1. P transport along the (112̄1)/[11̄00] symmetric tilt grain boundary in hexagonal close-packed Ru: DFT-PBEsol (remark: the same calculation in r2SCAN missed its lab check) migration barrier of the pair of substitutional P and a vacancy on Ru sites (along [1-100]) 1.50 eV, migration barrier of the pair of substitutional P and a vacancy on Ru sites (along [11-2-6]) 1.66 eV, migration barrier of the P interstitial or interstitialcy (along [1-100]) 1.03 eV, migration barrier of the P interstitial or interstitialcy (along [11-2-6]) 1.16 eV